Computed values

At the rev-vdW-DF2 level, a 2D slab of Ge2SeTe in Pmc21 (1 layer) shows a cleavage energy of 0.43 J/m².
At the HSE06@PBE level, Li5NCl2 in P2/m shows a calculated bandgap of 3.10 eV.